Q: What does transition-state theory on r2SCAN+rVV10 give for the reaction O-[C3H9Si]* + Hf(NMe2)4 → O-Hf(NMe2)3* + [C3H9Si]NMe2 (Hf(NMe2)4 = tetrakis(dimethylamido)hafnium) at a full inhibitor layer of (dimethylamino)trimethylsilane (bound by SiMe3(NMe2) → SiC3H9* + C2H6N*; 1.1 per nm²) on Ru(0001) + (2×2)-O_hcp at θ = 1/4 (1.76 nm² supercell, gas pressure 10 Pa) (remark: not checked against measurements; a higher saddle may lie on the way; an unconfirmed saddle; the separated products may be too high; with estimated vibrations)?
A: The log10 of the net rate per site in s⁻¹, ignoring competing reactions (150 °C) is 1.2, the log10 of the net rate per site in s⁻¹, ignoring competing reactions (250 °C) is -0.1 and the log10 of the net rate per site in s⁻¹, ignoring competing reactions (350 °C) is -0.9.

Q: What does transition-state theory on optB88-vdW//r2SCAN+rVV10 give for the reaction O-H* + GeCl4 → O-GeCl3* + HCl on amorphous HfO2 with 6.7 OH per nm² (1.19 nm² cell, gas at 10 Pa) (remark: r2SCAN+rVV10 missed its lab check on sticking probabilities; a higher saddle may lie on the way; one patch of a glass that a learned potential made; the saddle may be that of another motion)?
A: The Arrhenius activation energy of the reaction from the adsorbed state (250 °C) is 0.45 eV, the log10 of the rate constant of the reaction from the adsorbed state in s⁻¹ (250 °C) is 10.3 and the log10 of the reaction probability per collision (250 °C) is 0.0.

Q: What does transition-state theory on r2SCAN+rVV10 give for the reaction Ru(dmbd)(CO)2* + H2 → Ru(dmbd)(CO)(H2)* + CO on amorphous MoO3 with 4.1 OH per nm² (a model of molybdenum's native oxide), carrying the product of Ru(dmbd)(CO)3 → Ru(dmbd)(CO)2* + CO (1.46 nm² supercell, gas pressure 10 Pa) (remark: not checked against measurements; from a constrained structure, not a true saddle; its electronic state is in doubt; one patch of a glass that a learned potential made; the precursor's own reaction is doubtful; with estimated vibrations)?
A: The log10 of the net rate per site in s⁻¹, ignoring competing reactions (150 °C) is -11.5, the log10 of the net rate per site in s⁻¹, ignoring competing reactions (250 °C) is -8.5, the log10 of the net rate per site in s⁻¹, ignoring competing reactions (350 °C) is -6.5 and the log10 of the net rate per site in s⁻¹, ignoring competing reactions (450 °C) is -5.1.

Task: estimate the transition-state theory on optB88-vdW//r2SCAN+rVV10 result for WF6 adsorbed on a full inhibitor layer of bis(dimethylamino)dimethylsilane (bound by SiMe2(NMe2)2 → SiC4H12N* + C2H6N*; 1.3 per nm²), less one molecule per cell, on W (110), bare (1.48 nm² supercell, gas pressure 10 Pa) (remark: not checked against measurements; with estimated vibrations).
Answer: log10 of the equilibrium fractional coverage by the intact molecule, ignoring reactions (400 °C) 0.0

Q: What does transition-state theory on rev-vdW-DF2//r2SCAN+rVV10 give for GaCl3 adsorbed on a full inhibitor layer of (dimethylamino)trimethylsilane (bound by SiMe3(NMe2) + H* → SiC3H9* + C2H7N; 2.8 per nm²) on non-crystalline SiO2 with 4.1 surface OH groups per square nanometer (1.45 nm² of surface per supercell) (remark: not checked against measurements; one patch of a glass that a learned potential made; the slab has a lower form; with estimated vibrations)?
A: The Arrhenius activation energy of molecular desorption (250 °C) is 0.56 eV, the log10 of the rate constant of molecular desorption in s⁻¹ (150 °C) is 11.4 and the log10 of the rate constant of molecular desorption in s⁻¹ (250 °C) is 12.7.

Task: estimate the optB88-vdW//r2SCAN+rVV10 result for H2O adsorbed on a full inhibitor layer of acetic acid (bound by AcOH + OH* → C2H3O2* + H2O; 3.8 per nm²) on disordered RuO2 layer on Ru(0001), with 3.8 OH per nm² (a model of ruthenium's native oxide) (1.57 nm² cell) (remark: r2SCAN+rVV10 missed its lab check on layers' densities and losses; its electronic state is in doubt; one patch of a glass that a learned potential made).
Answer: molecular adsorption energy (negative if bound) -1.16 eV

Task: estimate the transition-state theory on optB88-vdW//r2SCAN+rVV10 result for the reaction Mo(CO)5* + H2 → Mo(CO)4(H2)* + CO on wurtzite CoO(0001) with 5.7 bridging OH per nm² (a model of cobalt's native oxide), carrying the product of Mo(CO)6 → Mo(CO)5* + CO (1.40 nm² supercell, gas pressure 10 Pa) (remark: not checked against measurements; a lower path may exist; the ligand could probably leave far faster unaided; this method nearly closes the oxide's gap).
Answer: Arrhenius activation energy of the reaction from the adsorbed state (250 °C) 0.52 eV, log10 of the rate constant of the reaction from the adsorbed state in s⁻¹ (250 °C) 7.8, log10 of the reverse rate constant in s⁻¹ (250 °C) 12.7 and log10 of the reaction probability per collision (250 °C) -9.9

Task: estimate the rev-vdW-DF2//r2SCAN+rVV10 result for the reaction Ge-H* + MoCl5 → Ge-Cl* + MoHCl4 on Ge(100) (2×1) reconstructed surface with every dimer atom capped by one H (1.28 nm² of surface per supercell) (remark: r2SCAN+rVV10 missed its lab check on barriers; a lower path may exist; an electron probably moves on adsorption).
Answer: activation barrier (from the adsorbed state) 0.62 eV

Q: What does optB88-vdW//r2SCAN+rVV10 give for the reaction MoO2Cl2 → MoO2Cl* + Cl* at a full inhibitor layer of (dimethylamino)trimethylsilane (bound by SiMe3(NMe2) + H* → SiC3H9* + C2H7N; 2.8 per nm²), less one molecule per cell, on hydroxylated wurtzite ZnO(0001), with 5.6 bridging OH per nm² (1.44 nm² cell) (remark: not checked against measurements; the polar slab has an unscreened field)?
A: The transition-state energy (relative to the separated reactants) is -1.80 eV, the activation barrier (from the adsorbed state) is 0.44 eV, the shift of the transition-state energy by the inhibitor (inhibited less uninhibited surface, each at its best site) is 1.33 eV and the reaction energy (from the separated reactants to the adsorbed products) is -2.51 eV.

Task: estimate the optB88-vdW//r2SCAN+rVV10 result for tetrakis(dimethylamido)hafnium adsorbed on β-Si3N4(0001) with 6.0 Si-H and 6.0 NH per nm² (1.50 nm² cell) (remark: not checked against measurements).
Answer: molecular adsorption energy (negative if bound) -0.96 eV

Q: What does transition-state theory on optB88-vdW//r2SCAN+rVV10 give for tricarbonyl(trimethylenemethane)ruthenium adsorbed on a full inhibitor layer of (dimethylamino)trimethylsilane (bound by SiMe3(NMe2) → SiC5H14N* + ½ H2; 1.9 per nm²), less one molecule per cell, on bare Cu(110) (1.08 nm² cell, gas at 10 Pa) (remark: not checked against measurements; with estimated vibrations)?
A: The log10 of the equilibrium fractional coverage by the intact molecule, ignoring reactions (250 °C) is -0.1.

Task: estimate the transition-state theory on optB88-vdW//r2SCAN+rVV10 result for the reaction MoCl5 → MoCl4* + Cl* at a full inhibitor layer of FC6H4NH2 (bound by FC6H4NH2 + OH* → C6H5NF* + H2O; 3.6 per nm²) on non-crystalline Al2O3 with 7.2 surface OH groups per square nanometer (1.11 nm² supercell, gas pressure 10 Pa) (remark: not checked against measurements; an unconfirmed saddle; one patch of a glass that a learned potential made; the adsorbed precursor is ionized, so this holds only at about one per cell; the slab has a lower form; with estimated vibrations).
Answer: log10 of the rate constant of the reaction from the adsorbed state in s⁻¹ (400 °C) 0.3

Task: estimate the transition-state theory on rev-vdW-DF2//r2SCAN+rVV10 result for the reaction O-[C3H9Si]* + HfCl4 → O-HfCl3* + [C3H9Si]Cl at a full inhibitor layer of (dimethylamino)trimethylsilane (bound by SiMe3(NMe2) + H* → SiC3H9* + C2H7N; 3.3 per nm²), less one molecule per cell, on Si0.5Ge0.5(100) carrying OH on the Si and H on the Ge of each dimer, alternately on either side of the row (1.22 nm² supercell, gas pressure 10 Pa) (remark: not checked against measurements; one random arrangement of the alloy; with estimated vibrations).
Answer: log10 of the net rate per site in s⁻¹, ignoring competing reactions (150 °C) -15.9, log10 of the net rate per site in s⁻¹, ignoring competing reactions (250 °C) -13.1 and log10 of the net rate per site in s⁻¹, ignoring competing reactions (350 °C) -11.1

Task: estimate the r2SCAN+rVV10 result for a full inhibitor layer of pinacolborane (bound by HBpin → HBpin*) on bare TiN(100) (1.78 nm² cell, 2.2 molecules per nm²) (remark: its electronic state is in doubt).
Answer: mean length of the B-N bonds to the surface 1.54 Å, mean length of the O-Ti bonds to the surface 2.19 Å, mean Bader charge of a molecule's largest adsorbed fragment -0.04 e and change in the cell's dipole moment from the uninhibited surface (positive if its positive end points outward) 0.44 e Å

Q: What does transition-state theory on r2SCAN+rVV10 give for tricarbonyl(trimethylenemethane)ruthenium adsorbed on a full inhibitor layer of (dimethylamino)trimethylsilane (bound by SiMe3(NMe2) → SiC5H14N* + ½ H2; 2.0 per nm²), less one molecule per cell, on bare Rh(111) (0.99 nm² cell) (remark: not checked against measurements; crowded by its periodic images; r2SCAN+rVV10's magnetism here may be an artefact; the inhibitors move aside, over an unknown barrier; with estimated vibrations)?
A: The Arrhenius activation energy of molecular desorption (250 °C) is 3.58 eV, the log10 of the prefactor of molecular desorption in s⁻¹ (250 °C) is 19.3, the log10 of the rate constant of molecular desorption in s⁻¹ (150 °C) is -23.3, the log10 of the rate constant of molecular desorption in s⁻¹ (250 °C) is -15.2 and the log10 of the rate constant of molecular desorption in s⁻¹ (350 °C) is -9.6.

Q: What does r2SCAN+rVV10 give for the reaction Hf(OiPr)4 → C12H27HfO4* + H* (by C-H scission, on the surface's metal atoms; Hf(OiPr)4 = tetraisopropoxohafnium) on bare cubic TaN(100), distorted (1.54 nm² cell) (remark: a structure isn't fully relaxed; the ideal slab's distortion is peculiar to this cell)?
A: The C-H distance at the transition state (a bond that the reaction breaks) is 1.56 Å, the lower bound on the transition state's imaginary frequency is 994 cm-1 and the zero-point correction to the transition-state energy (relative to the separated reactants) is -0.11 eV.